Crystal & Space group & Functional & Theoretical lowest direct bandgap [eV] & Theoretical band gap with SOC [eV] \\
\hline
triclinic CsBi2CuBr8 & P-1 & r2SCAN+rVV10 & 1.79 & 1.18 \\